Crystal; Space group; measured; Functional; Remark; Result
TiPt; Pnma; -; PBEsol, quasi-harmonic to first order; relaxed again to an a axis 11% shorter than its try's; "direction-averaged linear CTE at 300 K from PBEsol 7.2 ppm/K; mean linear CTE (300–1000 K, PBEsol) 7.3 ppm/K; GGA-PBEsol mean Grüneisen coefficient at 300 K 1.50; PBEsol temperature derivative of pressure at constant volume at 300 K 3.91 MPa/K"
MgB₂C₂; Pnnm; -; PBEsol, quasi-harmonic to first order; -; "direction-averaged linear CTE at 300 K from PBEsol 7.4 ppm/K; GGA-PBEsol mean Grüneisen coefficient at 300 K 1.10; PBEsol temperature derivative of pressure at constant volume at 300 K 2.52 MPa/K; a-axis thermal expansion coefficient at 300 K (PBEsol) 20.0 ppm/K; PBEsol linear thermal expansion coefficient along the b axis at 300 K 1.3 ppm/K; axial thermal expansivity in the c direction at 300 K from DFT-PBEsol 1.0 ppm/K"
SrSnSiO5; C2/c; -; PBEsol, quasi-harmonic to first order; -; "direction-averaged linear CTE at 300 K from PBEsol 4.8 ppm/K; mean linear CTE (300–1000 K, PBEsol) 6.2 ppm/K; GGA-PBEsol mean Grüneisen coefficient at 300 K 0.70"
NaRh2GaP; I4mm; -; PBEsol, quasi-harmonic to first order; -; "direction-averaged linear CTE at 300 K from PBEsol 10.7 ppm/K; mean linear CTE (300–1000 K, PBEsol) 11.5 ppm/K; GGA-PBEsol mean Grüneisen coefficient at 300 K 1.43; a-axis thermal expansion coefficient at 300 K (PBEsol) 9.3 ppm/K; PBEsol linear thermal expansion coefficient along the b axis at 300 K 9.3 ppm/K; axial thermal expansivity in the c direction at 300 K from DFT-PBEsol 13.6 ppm/K"
CaYO₂(NO₂); Cmm2; -; PBEsol, quasi-harmonic to first order; -; "direction-averaged linear CTE at 300 K from PBEsol 15.3 ppm/K; mean linear CTE (300–1000 K, PBEsol) 16.7 ppm/K; GGA-PBEsol mean Grüneisen coefficient at 300 K 1.30; PBEsol temperature derivative of pressure at constant volume at 300 K 2.80 MPa/K"
Li₃CuO₂; Ibam; -; PBEsol, quasi-harmonic to first order; -; "direction-averaged linear CTE at 300 K from PBEsol 20.1 ppm/K; GGA-PBEsol mean Grüneisen coefficient at 300 K 1.40; PBEsol temperature derivative of pressure at constant volume at 300 K 4.85 MPa/K"
Ta₂NbN₃; P6̄2m; -; PBEsol, quasi-harmonic to first order; -; "direction-averaged linear CTE at 300 K from PBEsol 4.2 ppm/K; mean linear CTE (300–1000 K, PBEsol) 5.3 ppm/K; GGA-PBEsol mean Grüneisen coefficient at 300 K 1.53"
NaScO₂; Fd3̄m; -; PBEsol, quasi-harmonic to first order; -; "direction-averaged linear CTE at 300 K from PBEsol 13.5 ppm/K; mean linear CTE (300–1000 K, PBEsol) 15.3 ppm/K; GGA-PBEsol mean Grüneisen coefficient at 300 K 1.63; PBEsol temperature derivative of pressure at constant volume at 300 K 4.76 MPa/K"
LiRhGe; P4/nmm; -; PBEsol, quasi-harmonic to first order; -; "direction-averaged linear CTE at 300 K from PBEsol 13.5 ppm/K; GGA-PBEsol mean Grüneisen coefficient at 300 K 1.03; a-axis thermal expansion coefficient at 300 K (PBEsol) 10.3 ppm/K; PBEsol linear thermal expansion coefficient along the b axis at 300 K 10.3 ppm/K; axial thermal expansivity in the c direction at 300 K from DFT-PBEsol 19.8 ppm/K"
orthorhombic LaTaO₄; -; LaTaO4 (layered perovskite): linear thermal expansion coefficient 5.33 10⁻⁶/K (dilatometry); PBEsol, quasi-harmonic to first order; -; "direction-averaged linear CTE at 300 K from PBEsol 4.0 ppm/K; mean linear CTE (300–1000 K, PBEsol) 5.0 ppm/K; GGA-PBEsol mean Grüneisen coefficient at 300 K 0.56"